Simulation summary

## Ti4BN2 (space group P-1)
DFT-r2SCAN results
bulk modulus: 216 GPa

## CuAlTe2 (space group I-42d)
the study of doping limits (r2SCAN, against HSE06's band edges) results
n-type doping limit below the conduction-band bottom: 1.30 eV
p-type doping limit above the valence-band top: -0.31 eV
higher doping limit: 1.30 eV

## Hf3Al (space group P63/mmc, No. 194), (30-31)-oriented surface
DFT-r2SCAN results
work function: 3.80 eV

## Cu2ZnGeTe2S2 (space group P1, No. 1), (010)-oriented surface
DFT-r2SCAN results
surface energy: 0.43 J/m²

## YPt5Si (space group P4/mmm)
DFT-r2SCAN results
bulk modulus: 203 GPa

## L10 PtZn
r2SCAN+rVV10 results
magnetic moment: 0.00 μB per atom

## Er2SbI2 (space group P-3m1, No. 164)
r2SCAN+D4 results
volume: 33.9 Å³ per atom

## Fe3Al2Si (space group P-3m1, No. 164)
DFT-r2SCAN results
volume: 11.2 Å³ per atom

## MgHgTe2 (space group I-42d, No. 122), neutral Te vacancy (VTe)
r2SCAN+rVV10 results
change of the net moment by a vacancy: 0.00 μB

## ZnBe26Se27 (space group F-43m, No. 216)
DFT-r2SCAN results
volume: 17.4 Å³ per atom

## Co5Ga (space group C2/m)
DFT-r2SCAN results
bulk modulus: 189 GPa

## Ba2CoO4 (space group Pnma)
DFT-HSE06 results
magnetic moment: 0.00 μB per atom